{"compound": "CaPd2Ge", "space_group": "No. 62", "method": "DFT-r2SCAN", "mean imaginary dielectric constant ε₂ due to interband transitions at wavelengths of 800 to 2500 nm": 27}
{"compound": "Pd2VAl", "space_group": "P4/mmm", "method": "DFT-r2SCAN", "mean imaginary dielectric constant ε₂ due to interband transitions at wavelengths of 800 to 2500 nm": 31}
{"compound": "SrRh4Sn6", "space_group": "No. 121", "method": "DFT-r2SCAN", "mean imaginary dielectric constant ε₂ due to interband transitions at wavelengths of 800 to 2500 nm": 15}
{"compound": "Ag2AuZn3", "space_group": "No. 69", "method": "DFT-r2SCAN", "mean imaginary dielectric constant ε₂ due to interband transitions at wavelengths of 800 to 2500 nm": 36}
{"compound": "Mg2Pd8Bi", "space_group": "No. 71", "method": "DFT-r2SCAN", "mean imaginary dielectric constant ε₂ due to interband transitions at wavelengths of 800 to 2500 nm": 41}
{"compound": "Ca3AgGa3Si2", "space_group": "No. 189", "method": "DFT-r2SCAN", "mean imaginary dielectric constant ε₂ due to interband transitions at wavelengths of 800 to 2500 nm": 25}
{"compound": "Ti2RuPt", "space_group": "No. 63", "method": "DFT-r2SCAN", "mean imaginary dielectric constant ε₂ due to interband transitions at wavelengths of 800 to 2500 nm": 35}
{"compound": "La2Pt2Ag3", "space_group": "No. 12", "method": "DFT-r2SCAN", "mean imaginary dielectric constant ε₂ due to interband transitions at wavelengths of 800 to 2500 nm": 31}
{"compound": "RhPdGe", "space_group": "No. 62", "method": "DFT-r2SCAN", "mean imaginary dielectric constant ε₂ due to interband transitions at wavelengths of 800 to 2500 nm": 35}
{"compound": "Y2CoZn", "space_group": "No. 123", "method": "DFT-r2SCAN", "mean imaginary dielectric constant ε₂ due to interband transitions at wavelengths of 800 to 2500 nm": 28}
{"compound": "ordered ZrGe0.5Si0.5Te", "space_group": "No. 115", "method": "r2SCAN+rVV10", "mean imaginary dielectric constant ε₂ due to interband transitions at wavelengths of 800 to 2500 nm": 17}
{"compound": "Nb3GeC", "space_group": "No. 63", "method": "DFT-r2SCAN", "mean imaginary dielectric constant ε₂ due to interband transitions at wavelengths of 800 to 2500 nm": 41}